Computed values

compound; symmetry; theory; surface energy [J/m²]
Ba2YbTaO6(100); Fm-3m; r2SCAN; 1.16
LaNi4Cu(10-10); P-6m2; r2SCAN; 1.72